Calculated properties

cubic yttrium(III) oxide, complex formed by a germanium atom occupying an yttrium lattice site and a nitrogen atom occupying an oxygen lattice site, most stable configuration of each charge state by DD-r2SCAN (remark: not checked against measurements) -> relaxation volume (charge +1, Fermi level at the valence band top) -8.5 Å³, relaxation volume (charge +1, Fermi level at the conduction band bottom) -3.8 Å³
layered hexagonal (held flat) GaN with Lu on 33.3% of the cation sites, clamped to the wurtzite phase's (0001) plane at +1% biaxial strain, one quasi-random Ga32Lu16N48 cell by PBEsol (remark: not checked against measurements) -> energy relative to the wurtzite film 275.8 meV per formula unit
initially adsorbate-free Cu(111) slab with O added at an areal density of 1.5 nm⁻², recoil ejection of CuO from the surface, 7.744 eV outward recoil normal to the surface applied to all of CuO including shared ligands, one trajectory, 9 Cu-Cu and 2 O-Cu bonds to the surface, Cu 1.09 Å below the highest atom, A = 0.66 nm², T = 0 K by r2SCAN molecular dynamics -> rise of the CuO (at 13.43 fs) 0.570 Å, rise of the CuO (at 26.17 fs) 1.05 Å, rise of the CuO (at 41.91 fs) 1.56 Å, rise of the CuO (at 61.77 fs) 2.06 Å, rise of the CuO (at 81.8 fs) 2.56 Å, rise of the CuO (at 100.89 fs) 3.03 Å
fluorinated β-Ga2O3(010), with 11.6 F per nm², ligand transfer F* + Zn(CH3)2 → CH3* + ZnF(CH3), which hands CH3 to a top Ga atom (originally bonded to 3 F and 2 O), 1.37 nm² cell by ωB97M-V//r2SCAN+rVV10 (remark: not checked against measurements; the product has a lower form; the surface is metastable, as it has a lower form) -> reaction energy (from the separated reactants to the separated products) 0.58 eV, desorption energy of the gaseous product 2.31 eV
fluorinated α-Al2O3(0001), with 15.3 bridging F per nm², after adsorbing 4.4 HF per nm², 1.37 nm² cell by r2SCAN+rVV10 (remark: a rebuilt layer, which a real surface needn't reach) -> shift of the vacuum level from the unmodified surface (against the potential deep in the slab) 0.20 eV
interstitial O in amorphous In-Ga-Zn oxide (In:Ga:Zn = 2:1:3), at a site where it rests at charge 0 as a peroxide ion, with O bonded to Zn at 2.01 Å, Ga at 2.13 Å, Zn at 2.39 Å, and O bonded to Zn at 1.98 Å, Zn at 2.09 Å, In at 2.50 Å by r2SCAN (remark: a learned potential made the glass; not checked against measurements, and a related check on crystals missed; one site in one model; includes a lasting rearrangement of the glass) -> transition level above valence band (0/-2) 0.74 eV
HCOOH* → COOH* + H* on acac-precovered Mo(110) (2.3 acac/nm²), 1.75 nm² cell, acac: acetylacetonate by rev-vdW-DF2 (remark: this method missed its lab check on clean surfaces' barriers; the layer has a lower arrangement that the search missed; the saddle is mainly another motion than the bond's breaking; the clean surface's cell may differ in width) -> energy of the transition state less that on the clean surface, both relative to the gas 0.25 eV
elemental silicon-I, complex formed by a substitutional aluminum impurity and a substitutional aluminum impurity, net magnetization 0 μB (q = 0), 1 μB (q = -1) by HISS (remark: such values missed their lab check) -> emission width at 0 K (electron capture at charge 0) 0.26 eV, emission width at 0 K (hole capture at charge -1) 0.19 eV
amorphous In-Ga-Zn oxide (In:Ga:Zn = 1:2:1), O atom (neighbours Ga at 1.81 Å (which has 4 O), Zn at 2.04 Å (5 O), In at 2.11 Å (6 O)), defect-free, quenched sample 7, 1 eV broadening, energy scale calibrated to ZnO's measured peak by r2SCAN with half a core hole (remark: such values missed their lab check; a learned potential made the glass) -> onset of the O K-edge absorption (where the cross-section reaches 0.25 Mb) 531.66 eV, centroid of the O K-edge absorption (over 528 to 548 eV) 538.48 eV, peak energy of the O K-edge absorption (1st of 3 peaks) 533.9 eV, peak energy of the O K-edge absorption (2nd of 3 peaks) 536.1 eV, peak energy of the O K-edge absorption (3rd of 3 peaks) 538.6 eV
zinc blende SiGe in F-43m, tungsten interstitial, an ordered alloy, charge +1, spin 1/2, about C3v symmetry, nucleus: Ge with 4 Si at 2.40 Å, 4.92 Å from the atom with the most spin by r2SCAN on HSE06 geometries (remark: sensitive to the k-mesh) -> net spin on the atom (in its Voronoi cell) 0.057 electrons
loss of H from Rh(acac)(CO)2* to give Rh(CH3C(O)CHC(CH2)O)(CO)2* and H* on Rh(211) precovered by CO at 7.3 per nm², 1.78 nm² cell, acac: acetylacetonate by rev-vdW-DF2 (remark: this method missed its lab check on clean surfaces' barriers; the barrier may be too high, as the path starts above the reactants' lowest state; it binds differently on the clean surface) -> energy of the transition state less that on the clean surface, both relative to the gas 1.79 eV
Ca-doped monoclinic HfO2 (P21/c) with 3.12% of cation sites doped, charge-compensating O vacancies on 1.56% of O sites and uncompensated O vacancies on a further 1.56%, zero external stress, random alloy modelled by one Hf31CaO62 SQS by r2SCAN+rVV10 -> mean bond length of O 2.126 Å
H interstitial in amorphous Sn-Zn-O (Sn:Zn = 1:1), site average by HISS (remark: a learned potential made the glass; not checked against measurements) -> lowest single-hop barrier (charge +1, the proton moves to another O) 0.80 eV
SiH2Cl2* → SiH2Cl* + Cl* on tetragonal WSi2(112), Si-terminated, 4.0 N(CH3)2 nm⁻² precoverage, slab area 1.24 × 10⁻¹⁴ cm² per cell by optB88-vdW//rev-vdW-DF2 (remark: not checked against measurements) -> reaction energy (each species adsorbed separately) -0.76 eV
2H-MoS2 in P63/mmc, F on S's site next to N on S's site, 2H polytype, at the measured lattice, charge -1, Cs symmetry, local vibrational mode: the highest of 5 by r2SCAN -> isotope shift of the harmonic wavenumber (¹⁵N in place of ¹⁴N at the defect's N) -18.5 cm-1
the reaction Ru(CH3)Cp(CO)2* → Ru(CH3)Cp(CO)* + CO* on Ru(0001) precovered with 1.9 (Cp) per nm², 1.59 nm² cell by r2SCAN+rVV10//rev-vdW-DF2 (remark: the same calculation in rev-vdW-DF2 missed its lab check on clean surfaces' barriers; the clean surface's value is doubtful) -> energy of the transition state less that on the clean surface, both relative to the gas 0.11 eV
a-Ga-Zn-O (cation ratio Ga:Zn = 1:5), Zn atom (bonded to 4 O; 3.52 Å from the defect) at an O vacancy with one H 2.3 Å away (charge -1; as H on metal; the missing O was bonded to 2 Ga and 1 Zn; the metals nearest to the vacant site are Ga at 1.6 Å, Ga at 1.8 Å, Zn at 2.5 Å, Zn at 2.9 Å and Zn at 3.3 Å) by r2SCAN (remark: not checked against measurements; a learned potential made the glass; metals trap two of the electrons, and in HSE06 such forms are almost never as stable as charge +1; without the cell's charged background, about 0.2 eV higher per unit of positive charge; with the core hole its sign may differ) -> initial-state Zn 1s binding-energy shift (relative to its element's mean in the defect-free film) -0.23 eV, initial-state Zn 1s binding-energy shift (relative to the same atom without the defect) -0.15 eV
clean (11-20) AlN, neutral Sc atom on Al's site, simulation box cross-sectional area: 1.07 nm2 by HSE06-D3(BJ)//r2SCAN+rVV10 (remark: its k-points omit Γ, so the gap may be too wide) -> calculated gap of the thin slab with its surface states (with Sc in the top atomic layer) 4.39 eV, highest occupied level of the slab (with Sc in the top atomic layer, relative to vacuum) -6.07 eV, lowest unoccupied level of the slab (with Sc in the top atomic layer, relative to vacuum) -1.68 eV, calculated gap of the thin slab with its surface states (with Sc in the second atomic layer) 4.70 eV, highest occupied level of the slab (with Sc in the second atomic layer, relative to vacuum) -6.60 eV, lowest unoccupied level of the slab (with Sc in the second atomic layer, relative to vacuum) -1.90 eV
HfZrO4 in Pc, C on O's site next to La on Zr's site, an ordered alloy, in its lowest form at each charge by DD-r2SCAN (remark: its two charges lie on unlike sites or axes; not checked against measurements) -> transition level above valence band (+1/0) 3.37 eV, pressure coefficient of the transition level's height above the valence band (+1/0) -3 meV/GPa, pressure coefficient of the transition level's depth below the conduction band (+1/0) 16 meV/GPa
gas-phase ligand-exchange TS for BBr3 + Al(CH3)2Cl → BBr2Cl + Al(CH3)2Br, singlet pathway, elementary step 2 of 2 by ωB97X-D3(BJ) -> B-Br distance (bond that the reaction breaks) 2.78 Å, B-Br Mayer bond order (bond that the reaction breaks) 0.24, Al-Cl distance (bond that the reaction breaks) 2.53 Å, Al-Cl Mayer bond order (bond that the reaction breaks) 0.34, B-Cl distance (bond that the reaction forms) 1.81 Å, B-Cl Mayer bond order (bond that the reaction forms) 1.07
niobium disilicide in P6_222, isolated 0.43 nm thick (10-11) slab, 11-atomic-layer slab with two Si-terminated surfaces, each cleaved 0.67 Å above the underlying Si layer by PBEsol on rescaled r2SCAN geometries (remark: the relaxation wasn't fully converged; functionals differ widely on its moments) -> density of states at the Fermi level 0.972 states/(eV atom)
reactant complex of the gas-phase ligand exchange ScCl3 + Si(CH3)3(N(CH3)2) → Sc(N(CH3)2)Cl2 + SiCl(CH3)3, 2S+1 = 1 by PBE0-D3(BJ)//ωB97X-D3(BJ) (remark: not checked against measurements) -> enthalpy at 298 K relative to the separated reactants -169.9 kJ/mol
single H2O inserted into amorphous In-Ga-Zn oxide (1:4:1 cation ratio) as an intact molecule or an OH pair, averaged over sites adjacent to cavities, Fermi level at the CBM, with respect to gaseous H₂O by HISS (remark: a learned potential made the glass; not checked against measurements, and a related check on crystals missed; without dispersion) -> formation energy (charge 0, as two hydroxyls) -0.58 eV, formation energy (charge 0, as a whole molecule) -0.24 eV
H-Ge(100) surface (2×1, 1 H on each dimer atom), etch step (*Ge)2(*GeH)GeBr + HBr(g) → (*Ge)2GeBr2 + *GeH2 (HBr breaking the Ge-Ge dimer bond), simulation box with 1.28 nm² in-plane area by rev-vdW-DF2//r2SCAN+rVV10 (remark: not checked against measurements) -> adsorption energy before reaction (negative if bound) -0.27 eV, reaction energy (from the separated reactants to the product) -0.07 eV, reaction energy (from the separated reactants to the product, at the best site found) -0.43 eV